[rev-vdW-DF2] α-cristobalite SiO2(101) surface with 4.9 single silanol groups per nm², band of the symmetric Mo-Cl stretch of Cl bonded to Mo (one mode per cell) at the reacting site before the step O-MoCl4* + AlEt3 → O-MoEtCl3* + AlEt2Cl (earlier: MoCl5 binds at O-H and loses Cl as HCl), cell area 1.6 nm² (remark: not checked against measurements): out-of-plane IR intensity per cell = 18 km/mol
[DFT (PBEsol)] hydroxylated α-Al2O3(0001) with a bridging OH density of 15.3 nm⁻², band of the wag of CH2 bonded to two C (mixed with the bend of CH bonded to two C and Ru; C-C stretch of CH bonded to two C and Ru; one mode per cell) at the reacting site after the step O-H* + Ru(EtCp)2 → O-Ru(EtCp)* + EtCpH, cell area 1.4 nm² (remark: not checked against measurements; the product may have lower forms): out-of-plane IR intensity per cell = 4.3 km/mol
[DFT (PBEsol)] pristine Mo(110), band of the umbrella of CH3 bonded to In and Mo (one mode per cell) at the reacting site after the step InMe3 → InMe2* + Me*, cell area 1.1 nm² (remark: not checked against measurements; the product may have lower forms): out-of-plane IR intensity per cell = 0.2 km/mol
[DFT (PBEsol)] (0001) surface of β-Si3N4 bearing 6.0 NH2 and 6.0 NH per square nanometer, band of the twist of BH2 bonded to B and N (one mode per cell) at the reacting site after the step N-H* + B2H6 → N-B2H5* + H2, cell area 1.5 nm² (remark: not checked against measurements; the product may have lower forms): out-of-plane IR intensity per cell = 1.3 km/mol
[r2SCAN+rVV10] pristine Ru(0001), band of the C-H stretch of CH3 bonded to N (the 5th highest in wavenumber of 7 such; 2 modes per cell) at the reacting site after the step Ta(NMe2)5 → Ta(NMe2)4* + NMe2*, cell area 1.0 nm² (remark: not checked against measurements; the product may have lower forms): out-of-plane IR intensity per cell = 0.4 km/mol
[DFT (PBEsol)] pristine Ir(111), band of the rock of CH3 bonded to Si (the 3rd highest in wavenumber of 3 such; one mode per cell) at the reacting site before the step SiMe3* → SiMe2* + Me* (earlier: SiMe3(NMe2) dissociates at its bond to NMe2), cell area 1.0 nm² (remark: not checked against measurements): out-of-plane IR intensity per cell = 0.0 km/mol
[DFT (PBEsol)] clean 2×1-reconstructed Si(001) surface, band of the rock of SiH2 bonded to two Si (mixed with the wag of H bonded to two Si; motion of the slab's own bonds; one mode per cell) at the reacting site after the step Si2H6(g) → Si2H5* + H* (at the two atoms of one dimer (bare Si and bare Si)), cell area 2.4 nm² (remark: not checked against measurements; the product may have lower forms): out-of-plane IR intensity per cell = 1.5 km/mol
[DFT (PBEsol)] O-capped TiN(111), 1 ML O at next-layer N sites, H on one O in three, band of the rock of CH3 bonded to Si (mixed with the antisymmetric Si-C stretch of CH3 bonded to Si; the 2nd highest in wavenumber of 3 such; 2 modes per cell) at the reacting site after the step O-H* + SiMe3(NMe2) → O-SiMe3* + HNMe2, cell area 0.9 nm² (remark: not checked against measurements; an idealized termination; the product may have lower forms): out-of-plane IR intensity per cell = 0.0 km/mol